DFT results

Compound & Symmetry & Case & Method & non-dissociative H₂O adsorption energy for structures optimised and evaluated with a machine-learning interatomic potential [eV] \\
\hline
monoclinic NiAlO₂ & C2/m & (101̄) surface plane & PET-MAD & -0.68 \\